Simulation summary

Crystal, System, Method, Remark, Result
2H-MoSe2 (P63/mmc) with P on 1.56% of the Se sites (5.0×10²⁰ cm⁻³), "bulk layered crystal, periodic array of neutral dopants, at the undoped r2SCAN+rVV10 lattice, no spin-orbit coupling", LAK on r2SCAN+rVV10 geometries, the same calculation in HSE06 missed its lab check, "conductivity effective mass along c for the undoped host with rigid bands at the same hole concentration 1.34 m_0; optical (conductivity) effective mass of holes normal to the c axis (undoped host, RBA, same carrier density) 0.872 m_0"
GaN in the P63mc structure containing 9.2×10²⁰ magnesium impurities per cubic centimeter on 2.08% of the gallium lattice positions, "periodically doped with neutral impurities, r2SCAN cell parameters from before doping, excluding SOC", HSE06 on r2SCAN geometries, this method missed its lab check, "conductivity effective mass along c for the undoped host with rigid bands at the same hole concentration 1.37 m_0; optical (conductivity) effective mass of holes normal to the c axis (undoped host, RBA, same carrier density) 1.38 m_0"
ZnO in the P63mc structure containing 5.9×10²⁰ germanium impurities per cubic centimeter on 1.39% of the zinc lattice positions, "periodically doped with neutral impurities, r2SCAN cell parameters from before doping, excluding SOC", DFT (r2SCAN), the same calculation in HSE06 missed its lab check, "optical effective mass along the c axis (undoped host, rigid bands, same electron concentration) 0.457 m_0; optical effective mass normal to c of the undoped host at the same electron density in the rigid-band approximation 0.477 m_0"
"P-doped Si3Ge (P-4m2, 6.25% of Ge sites substituted, 7.5×10²⁰ cm⁻³)", "non-SOC calculation, ordered alloy host at its undoped r2SCAN lattice constants, periodic neutral impurity array", TASK on r2SCAN geometries, the same calculation in HSE06 missed its lab check, "optical effective mass along the c axis (undoped host, rigid bands, same electron concentration) 0.404 m_0; optical effective mass normal to c of the undoped host at the same electron density in the rigid-band approximation 0.450 m_0"
4H-SiC (P63mc) with As on 1.56% of the Si sites (7.6×10²⁰ cm⁻³), "periodic array of neutral dopants, site beside 4 C (quasi-cubic), at the undoped r2SCAN lattice, site symmetry 3m, no spin-orbit coupling", LAK on r2SCAN geometries, "the same calculation in HSE06 missed its lab check; another form is close in energy, and other methods may prefer it", "optical effective mass along the c axis (undoped host, rigid bands, same electron concentration) 0.566 m_0; optical effective mass normal to c of the undoped host at the same electron density in the rigid-band approximation 0.388 m_0"
"N-substituted 4H-SiC (P63mc, 2.78% of C atoms replaced, dopant density 1.3×10²¹ cm⁻³)", "charge-neutral periodic doping, hexagonal site bonded to 4 silicon atoms, cell fixed to the undoped r2SCAN lattice, dopant site symmetry 3m, no spin-orbit interaction", HSE06 on r2SCAN geometries, "this method missed its lab check; another form is close in energy, and other methods may prefer it", "optical effective mass along the c axis (undoped host, rigid bands, same electron concentration) 0.695 m_0; optical effective mass normal to c of the undoped host at the same electron density in the rigid-band approximation 0.365 m_0"
ZnO (P63mc) at a doping level of 1.2×10²¹ cm⁻³ (2.78% substitution of Zn by Nb), "periodic array of neutral dopants, at the undoped r2SCAN lattice, site symmetry m, no spin-orbit coupling", LAK on r2SCAN geometries, "the same calculation in HSE06 missed its lab check; another form is close in energy, and other methods may prefer it", "optical effective mass along the c axis (undoped host, rigid bands, same electron concentration) 0.458 m_0; optical effective mass normal to c of the undoped host at the same electron density in the rigid-band approximation 0.475 m_0"
2H-WS2 (P63/mmc) substitutionally doped with vanadium to 7.7×10²⁰ cm⁻³ (4.17% of the tungsten sites), "neutral dopants periodically arranged in the layered bulk, cell fixed to the undoped r2SCAN+rVV10 one, spin-orbit interaction omitted", TASK on r2SCAN+rVV10 geometries, the same calculation in HSE06 missed its lab check, "conductivity effective mass along c for the undoped host with rigid bands at the same hole concentration 0.923 m_0; optical (conductivity) effective mass of holes normal to the c axis (undoped host, RBA, same carrier density) 0.698 m_0"
Si3Ge (P-4m2) with P on 1.56% of the Ge sites (1.9×10²⁰ cm⁻³), "ordered alloy, periodic array of neutral dopants, at the undoped r2SCAN lattice, no spin-orbit coupling", LAK on r2SCAN geometries, the same calculation in HSE06 missed its lab check, "optical effective mass along the c axis (undoped host, rigid bands, same electron concentration) 0.315 m_0; optical effective mass normal to c of the undoped host at the same electron density in the rigid-band approximation 0.557 m_0"
ZnO in the P63mc structure containing 8.8×10²⁰ hafnium impurities per cubic centimeter on 2.08% of the zinc lattice positions, "periodically doped with neutral impurities, r2SCAN cell parameters from before doping, excluding SOC", DFT (r2SCAN), the same calculation in HSE06 missed its lab check, "optical effective mass along the c axis (undoped host, rigid bands, same electron concentration) 0.509 m_0; optical effective mass normal to c of the undoped host at the same electron density in the rigid-band approximation 0.530 m_0"
rhombohedral (R3m) InGaZnO4 in which 6.25% of the Zn is replaced by Al ([Al] = 7.7×10²⁰ cm⁻³), "crystal with separate Ga and Zn layers, neutral dopants in a periodic supercell, undoped r2SCAN lattice parameters, without SOC", TASK on r2SCAN geometries, the same calculation in HSE06 missed its lab check, "optical effective mass along the c axis (undoped host, rigid bands, same electron concentration) 0.414 m_0; optical effective mass normal to c of the undoped host at the same electron density in the rigid-band approximation 0.396 m_0"
heavily doped InGaZnO4 (R3m) in which 1.4×10²¹ tantalum atoms per cm³ replace 11.1% of the gallium atoms, "crystal with separate Ga and Zn layers, neutral dopants in a periodic supercell, undoped r2SCAN lattice parameters, without SOC", TASK on r2SCAN geometries, the same calculation in HSE06 missed its lab check, "optical effective mass along the c axis (undoped host, rigid bands, same electron concentration) 1.08 m_0; optical effective mass normal to c of the undoped host at the same electron density in the rigid-band approximation 0.531 m_0"
"P-doped Si3Ge (P-4m2, 0.694% of Si sites substituted, 2.5×10²⁰ cm⁻³)", "ordered alloy, periodic array of neutral dopants, site beside 4 Si, at the undoped r2SCAN lattice, site symmetry -42m, no spin-orbit coupling", LAK on r2SCAN geometries, "the same calculation in HSE06 missed its lab check; another form is close in energy, and other methods may prefer it", "optical effective mass along the c axis (undoped host, rigid bands, same electron concentration) 0.359 m_0; optical effective mass normal to c of the undoped host at the same electron density in the rigid-band approximation 0.515 m_0"
2H-phase MoS2 (P63/mmc) with 1% As-for-S substitution (dopant concentration 3.7×10²⁰ cm⁻³), "neutral dopants periodically arranged in the layered bulk, cell fixed to the undoped r2SCAN+rVV10 one, spin-orbit interaction omitted", LAK on r2SCAN+rVV10 geometries, the same calculation in HSE06 missed its lab check, "conductivity effective mass along c for the undoped host with rigid bands at the same hole concentration 0.886 m_0; optical (conductivity) effective mass of holes normal to the c axis (undoped host, RBA, same carrier density) 0.736 m_0"
Si3Ge (space group P-4m2) in which Al replaces 0.694% of the Si atoms (2.5×10²⁰ cm⁻³), "ordered alloy, periodic array of neutral dopants, site beside 2 Si and 2 Ge, at the undoped r2SCAN lattice, site symmetry mm2, no spin-orbit coupling", LAK on r2SCAN geometries, "the same calculation in HSE06 missed its lab check; another form is close in energy, and other methods may prefer it", "conductivity effective mass along c for the undoped host with rigid bands at the same hole concentration 0.330 m_0; optical (conductivity) effective mass of holes normal to the c axis (undoped host, RBA, same carrier density) 0.332 m_0"
Si3Ge (P-4m2) with Sb on 2.08% of the Si sites (7.5×10²⁰ cm⁻³), "ordered alloy, periodic array of neutral dopants, site beside 2 Si and 2 Ge, at the undoped r2SCAN lattice, site symmetry mm2, no spin-orbit coupling", HSE06 on r2SCAN geometries, "this method missed its lab check; another form is close in energy, and other methods may prefer it", "optical effective mass along the c axis (undoped host, rigid bands, same electron concentration) 0.414 m_0; optical effective mass normal to c of the undoped host at the same electron density in the rigid-band approximation 0.443 m_0"